Calculated properties

DFT (PBE) predicts that hexagonal NbCrSi (space group P-62m, no. 189) has a net magnetic moment μ of 0.00 μB/atom.
r²SCAN+rVV10 predicts that triclinic YP₈I₃ (space group P-1, no. 2) has a formation enthalpy of -0.50 eV/atom.
r2SCAN meta-GGA predicts that hexagonal BaHg₃ (space group P6₃/mmc, no. 194) has a formation enthalpy of -0.49 eV/atom.
r2SCAN meta-GGA predicts that rhombohedral CaInF₃ (space group R3m, no. 160) has a static εr of 10.7.
HSE06 hybrid DFT predicts that hexagonal cesium magnesium bromide (CsMgBr₃) (space group P6₃/mmc, no. 194) has a theoretical Eg^dir of 5.46 eV.
r²SCAN+rVV10 gives rhombohedral NaNi₂As₂ (space group R-3, no. 148) a density ρ of 4.83 g/cm³, a cohesion energy of 3.71 eV/atom and an electronic density of states at the Fermi level N(EF) of 0.53 per eV per atom.
r2SCAN meta-GGA gives PbBOF3 (space group P21) (remark: without LO-TO splitting) a top zone-centre optical mode of 1176 cm-1.
r2SCAN meta-GGA gives orthorhombic Pb₂ScF₇ (space group Immm, no. 71) a formation enthalpy of -3.16 eV/atom.
DFT (PBEsol) predicts that orthorhombic CaMgAl (space group Imma, no. 74) (wavelength: 300, thickness: 10) has a chroma in the L*a*b* color space of 6, a planar-surface αs of 29 %, a visible light transmittance of a 10 nm thick film of 34 % and a spectral width of the hyperbolic region of 0.00 eV.
PBEsol+DMFT at 600 K with a fixed double counting, paramagnetic gives L12 FeNi3 (space group Pm-3m) (double counting: fixed, kelvin: 600) a theoretical paramagnetic-phase band gap from dynamical mean-field theory of 0.0 eV, a max. long-lived local moment mz (DMFT, PM phase) of 2.6 Bohr magnetons and a largest instantaneous local magnetic moment along one axis from DMFT of 2.78 Bohr magnetons.
r²SCAN+rVV10 predicts that RbCl3 (space group R-3m) has an electron effective mass m* of 1.39 m₀.
r²SCAN, from the optical spectrum predicts that rhombohedral Li₆Cu₈Zn₁₅ (space group R-3m, no. 166) has an intraband plasma frequency of 7.61 eV.